We ran r²SCAN+rVV10 on TlICl$_{4}$ in Fddd and found that its conduction-band effective mass is 0.80 m₀.

We ran r²SCAN+rVV10 on MnSrBaS$_{3}$ in Cmcm and found that its conduction-band effective mass is 0.63 m₀.